Be6SiO8 (Cmc21) by G0W0@r2SCAN -> theoretical E_g,dir − E_g (G0W0, no excitonic effects) 0.00 eV
B1 F7 V2 (#147), temperature: 300 by Boltzmann equation in PET-OMat, on a structure that the potential relaxed and DFT didn't -> κ-weighted median phonon MFP (MLIP, BTE, 300 K) 15.2 nm
Bi4 Cl1 I3 O4 (#38) by r2SCAN+rVV10 -> lattice thermal conductivity κ_a at 300 K from r2SCAN BTE calculations 2.88 W/(m K), κ_L along b at 300 K (r2SCAN, phonon BTE) 2.47 W/(m K), c-axis lattice thermal conductivity at 300 K from the Boltzmann transport equation with r2SCAN 0.37 W/(m K), cutoff MFP giving half of the total lattice thermal conductivity at 300 K by the BTE with the r2SCAN meta-GGA 16.4 nm, mean κ_lat at 300 K with no phonon–isotope scattering (r2SCAN phonon BTE) 1.91 W/(m K), 4-phonon to total scattering rate ratio for heat-carrying modes (phonon BTE, r2SCAN, 300 K) 12.0 %
Be1 Ir1 Sb1 Te2 (#29) by r2SCAN+rVV10 -> calculated density 8.74 g/cm³, formation energy ΔE_cp relative to the most competing phases 76 meV per atom, cohesive energy 4.26 eV atom⁻¹